First-principles data

Crystal  System  Method  Remark  Result
AlMe2Cl adsorbed on GaAs(110), with one OH on each top Ga and one H on each top As  not dissociated, surface concentration 0.74E14 cm-2  RPBE-D3//r2SCAN+rVV10  not checked against measurements; counts from the monomer, though the vapour can be largely dimers; the surface is metastable, as it has a lower form; at best metastable, as a reacted form is lower in r2SCAN+rVV10  adsorption energy (negative if bound) -1.67 eV
HF/α-quartz SiO2(0001), geminal silanol density 9.7 nm⁻²  not dissociated, surface concentration 0.70E14 cm-2  RPA@PBEsol//r2SCAN+rVV10  not checked against measurements  adsorption energy (negative if bound) -0.38 eV
SiO adsorbed on the Mo (110) facet  -  optB88-vdW//rev-vdW-DF2  the same calculation in rev-vdW-DF2 missed its lab check  adsorption energy E_ads (negative = bound) -3.25 eV; formation energy relative to H2O(g), SiH4(g) and H2(g) -2.03 eV
CF2 adsorbed on Si(100)-(2×1), with one NH2 and one H on each dimer, and every NH2 on the same side of the row  coverage 0.85 per nm², intact  RPBE-D3//r2SCAN+rVV10  not checked against measurements; at best metastable, as a reacted form is lower in r2SCAN+rVV10  adsorption energy (negative if bound) -0.46 eV
adsorbed C2H2 on Rh(111) with preadsorbed O at 11.9 atoms/nm²  cell cross-section 1.01 nm^2  r2SCAN+rVV10//rev-vdW-DF2  the same calculation in rev-vdW-DF2 missed its lab check on clean surfaces; the layer rearranges into a higher form than its reference, and a lower one may exist; the slab's lower magnetic state isn't used  adsorption energy E_ads (negative = bound) -1.98 eV; weakening of adsorption relative to the clean surface (positive if weaker) 1.17 eV
CH3CH(CH3)CH3 on Al-terminated gamma-TiAl(110)  -  rev-vdW-DF2  this method missed its lab check  adsorption energy E_ads (negative = bound) -0.32 eV; ΔE_form (ref. CH4(g) and H2(g)) 1.57 eV
acetylacetone (enol) adsorbed on amorphous Si2N2O with 1.7 NH2, 3.4 OH and 3.4 NH per nm²  not dissociated, surface concentration 0.85E14 cm-2  ωB97M-V//r2SCAN+rVV10  not checked against measurements; one small patch, and a learned potential made the glass; the surface is metastable, as it has a lower form  adsorption energy (negative if bound) -0.86 eV
SiMe3(OMe) adsorbed on bare W(110)  not dissociated, surface concentration 0.88E14 cm-2  r2SCAN+rVV10  this method missed its lab check  adsorption energy (negative if bound) -1.06 eV
CH3 on an a-HfO2 surface with an OH density of 6.7 nm⁻²  not dissociated, surface concentration 0.84E14 cm-2  RPBE-D3//r2SCAN+rVV10  not checked against measurements; one small patch, and a learned potential made the glass  adsorption energy (negative if bound) -0.24 eV
CH4 on the Si-terminated C49-TiSi2(021) surface (a < c < b)  -  r2SCAN+rVV10//rev-vdW-DF2  the same calculation in rev-vdW-DF2 missed its lab check  adsorption energy E_ads (negative = bound) -0.12 eV
SiH4 on bare TiO2 anatase (101)  not dissociated, surface concentration 0.86E14 cm-2  ωB97M-V//r2SCAN+rVV10  not checked against measurements  adsorption energy (negative if bound) -0.35 eV
Hf(NMe2)4 adsorbed on hydroxylated wurtzite ZnO(10-10), with 3.0 terminal OH, 3.0 bridging OH and 3.0 H2O per nm²  not dissociated, surface concentration 0.75E14 cm-2  rev-vdW-DF2//r2SCAN+rVV10  not checked against measurements; at best metastable, as a reacted form is lower in r2SCAN+rVV10  adsorption energy (negative if bound) -1.19 eV
AlH3 adsorbed on the Co (0001) facet  -  r2SCAN+rVV10//rev-vdW-DF2  the same calculation in rev-vdW-DF2 missed its lab check; some starts fell apart, so it may be short-lived  adsorption energy E_ads (negative = bound) -2.56 eV; ΔEf vs. Al(s) and H2(g) -1.01 eV
C6H6 adsorbed on Ir(211)  -  RPBE//rev-vdW-DF2  the same calculation in rev-vdW-DF2 missed its lab check  adsorption energy E_ads (negative = bound) -1.11 eV; ΔE_form (ref. CH4(g) and H2(g)) 5.89 eV
AlMe2Cl adsorbed on InP(100)-(2×2), ending in P dimers with one H each  not dissociated, surface concentration 0.72E14 cm-2  ωB97M-V//r2SCAN+rVV10  not checked against measurements; counts from the monomer, though the vapour can be largely dimers; at best metastable, as a reacted form is lower in r2SCAN+rVV10  adsorption energy (negative if bound) -1.44 eV
WF6 adsorbed on bare monoclinic ZrO2(-111)  coverage 0.75 per nm², intact  RPA@PBEsol//r2SCAN+rVV10  not checked against measurements; at best metastable, as a reacted form is lower in r2SCAN+rVV10  adsorption energy (negative if bound) -2.42 eV
WCl5* on hexagonal La2O3(0001) hydroxylated to 10.0 OH per nm²  not dissociated, surface concentration 0.83E14 cm-2  ωB97M-V//r2SCAN+rVV10  not checked against measurements; one of several forms of this termination; the surface is metastable, as it has a lower form; a bond of the surface opens  adsorption energy (negative if bound) -4.88 eV
SiH4 adsorbed on β-Si3N4(10-10) with 4.5 NH2 and 4.5 NH per nm²  coverage 0.76 per nm², intact  RPBE-D3//r2SCAN+rVV10  not checked against measurements  adsorption energy (negative if bound) -0.31 eV
CO/hydroxylated α-Al2O3(0001), bridging OH density 15.3 nm⁻²  not dissociated, surface concentration 0.73E14 cm-2  HSE06-D3//r2SCAN+rVV10  not checked against measurements  adsorption energy (negative if bound) -0.24 eV
vinyltrimethylsilane adsorbed on bare Cu(111)  not dissociated, surface concentration 1.14E14 cm-2  rev-vdW-DF2  the same calculation in r2SCAN+rVV10 missed its lab check  adsorption energy (negative if bound) -0.59 eV
SiF4 adsorbed on Si/Ti-terminated Ti5Si3(0001)  -  optB88-vdW//rev-vdW-DF2  the same calculation in rev-vdW-DF2 missed its lab check; the program warned about an electronic state  adsorption energy E_ads (negative = bound) -1.49 eV; formation energy relative to HF(g), SiH4(g) and H2(g) -6.84 eV
SiH3Cl adsorbed on Si-terminated MnP-type RhSi(011) (axes b < a < c)  -  r2SCAN+rVV10//rev-vdW-DF2  the same calculation in rev-vdW-DF2 missed its lab check; some starts fell apart, so it may be short-lived  adsorption energy E_ads (negative = bound) -0.69 eV; formation energy relative to SiH4(g), HCl(g) and H2(g) -1.48 eV
SiMe3(OEt) adsorbed on bare Cu2O(111)  not dissociated, surface concentration 0.81E14 cm-2  ωB97M-V//r2SCAN+rVV10  not checked against measurements  adsorption energy (negative if bound) -1.41 eV
HCOOH adsorbed on Ru(0001) precovered with 5.9 CO per nm²  1.02 nm² cell  r2SCAN+rVV10//rev-vdW-DF2  the same calculation in rev-vdW-DF2 missed its lab check on clean surfaces  adsorption energy E_ads (negative = bound) -1.19 eV; weakening of adsorption relative to the clean surface (positive if weaker) -0.17 eV
Al(Me-amd)I2 adsorbed on Al-terminated θ-CuAl2(001)  Me-amd: N,N'-dimethylacetamidinate  optB88-vdW//rev-vdW-DF2  the same calculation in rev-vdW-DF2 missed its lab check  adsorption energy E_ads (negative = bound) -2.15 eV; ΔEf (vs. Al(s), CH4(g), NH3(g), HI(g), H2(g)) -1.28 eV
atomic Cl on the mixed Hf/N-terminated HfN(100) surface  -  RPBE//rev-vdW-DF2  the same calculation in rev-vdW-DF2 missed its lab check; the program warned about an electronic state  adsorption energy E_ads (negative = bound) -4.47 eV; ΔE_form (ref. HCl(g) and H2(g)) -2.27 eV
acetylacetone (enol) adsorbed on a free monolayer of MoS2, with one top S in 16 missing  coverage 0.72 per nm², intact  HSE06-D3//r2SCAN+rVV10  not checked against measurements  adsorption energy (negative if bound) -0.71 eV
acetone adsorbed on Si0.5Ge0.5(100)-(2×1), with one H on each dimer atom  coverage 0.82 per nm², intact  RPBE-D3//r2SCAN+rVV10  not checked against measurements; one random arrangement of the alloy; at best metastable, as a reacted form is lower in r2SCAN+rVV10  adsorption energy (negative if bound) -0.30 eV
H2O adsorbed on Si-terminated tetragonal MoSi2(112) precovered with 7.3 O per nm²  1.24 nm² cell  rev-vdW-DF2  this method missed its lab check on clean surfaces; the surface itself rearranges; the layer rearranges into a lower form than its reference; the layer has a lower arrangement that the search missed; may include a further rebuilding of the surface  adsorption energy E_ads (negative = bound) -0.78 eV; weakening of adsorption relative to the clean surface (positive if weaker) -0.34 eV
MeSH adsorbed on TiN(111), with a full layer of O in the places of the next N  not dissociated, surface concentration 1.08E14 cm-2  r2SCAN+rVV10  not checked against measurements; an idealized termination  adsorption energy (negative if bound) -0.41 eV
CO adspecies on the Si termination of TaSi2(10-12)  -  r2SCAN+rVV10//rev-vdW-DF2  the same calculation in rev-vdW-DF2 missed its lab check  adsorption energy E_ads (negative = bound) -1.49 eV; formation energy relative to CH4(g), H2O(g) and H2(g) 1.58 eV
HfCp(NMe2)3 adsorbed on Ge(100)-(2×1), with one H on each dimer atom  not dissociated, surface concentration 0.78E14 cm-2  RPBE-D3//r2SCAN+rVV10  not checked against measurements  adsorption energy (negative if bound) -0.63 eV